W3Ir2N in P4132 | DFT-r2SCAN | average atomic basin volume of tungsten from Bader analysis 12.7 Å3 | average atomic basin volume of iridium from Bader analysis 16.5 Å3 | average atomic basin volume of nitrogen from Bader analysis 8.5 Å3
Mg12RhCu6 in Im-3 | DFT-r2SCAN | average atomic basin volume of magnesium from Bader analysis 7.4 Å3 | average atomic basin volume of rhodium from Bader analysis 62.5 Å3 | average atomic basin volume of copper from Bader analysis 29.8 Å3
C2H6BaN8O4 in C2/c | r²SCAN+rVV10 | average atomic basin volume of barium from Bader analysis 25.0 Å3 | average atomic basin volume of carbon from Bader analysis 4.1 Å3 | average atomic basin volume of oxygen from Bader analysis 16.7 Å3 | average atomic basin volume of nitrogen from Bader analysis 12.0 Å3 | average atomic basin volume of hydrogen from Bader analysis 1.9 Å3
Mg8In5Ga in I-4 | DFT-r2SCAN | average atomic basin volume of magnesium from Bader analysis 8.8 Å3 | average atomic basin volume of indium from Bader analysis 43.4 Å3 | average atomic basin volume of gallium from Bader analysis 39.2 Å3
Ba3Pt2Zn3 in Cmcm | DFT-r2SCAN | average atomic basin volume of barium from Bader analysis 29.3 Å3 | average atomic basin volume of platinum from Bader analysis 32.5 Å3 | average atomic basin volume of zinc from Bader analysis 24.4 Å3
Hf6Pd7Al16 in Fm-3m | DFT-r2SCAN | average atomic basin volume of hafnium from Bader analysis 16.7 Å3 | average atomic basin volume of palladium from Bader analysis 29.9 Å3 | average atomic basin volume of aluminum from Bader analysis 9.8 Å3
Zr3Cu2AuAl3 in P-62m | DFT-r2SCAN | average atomic basin volume of zirconium from Bader analysis 15.3 Å3 | average atomic basin volume of copper from Bader analysis 22.5 Å3 | average atomic basin volume of gold from Bader analysis 31.4 Å3 | average atomic basin volume of aluminum from Bader analysis 10.8 Å3
Gd2Co3Si5 in Ibam | DFT-r2SCAN | average atomic basin volume of gadolinium from Bader analysis 15.7 Å3 | average atomic basin volume of cobalt from Bader analysis 14.0 Å3 | average atomic basin volume of silicon from Bader analysis 15.0 Å3
Sc6C2PSe3 in C2/m | DFT-r2SCAN | average atomic basin volume of scandium from Bader analysis 10.4 Å3 | average atomic basin volume of carbon from Bader analysis 19.6 Å3 | average atomic basin volume of phosphorus from Bader analysis 25.7 Å3 | average atomic basin volume of selenium from Bader analysis 27.4 Å3
CsPtS2 in Cmcm | r²SCAN+rVV10 | average atomic basin volume of cesium from Bader analysis 39.2 Å3 | average atomic basin volume of platinum from Bader analysis 25.0 Å3 | average atomic basin volume of sulfur from Bader analysis 30.6 Å3
C11H14N2O7S in P21 | r²SCAN+rVV10 | average atomic basin volume of carbon from Bader analysis 7.2 Å3 | average atomic basin volume of hydrogen from Bader analysis 5.4 Å3 | average atomic basin volume of oxygen from Bader analysis 16.8 Å3 | average atomic basin volume of nitrogen from Bader analysis 12.0 Å3 | average atomic basin volume of sulfur from Bader analysis 6.7 Å3
Sr2MgGa3Sn4 in P-4m2 | DFT-r2SCAN | average atomic basin volume of strontium from Bader analysis 22.1 Å3 | average atomic basin volume of magnesium from Bader analysis 8.6 Å3 | average atomic basin volume of gallium from Bader analysis 23.4 Å3 | average atomic basin volume of tin from Bader analysis 36.3 Å3